## rhombohedral GeBiSbTe4 (R3m, no. 160), 2D sheet, 1 layer
DFT-LDA results
electron affinity: 4.4 eV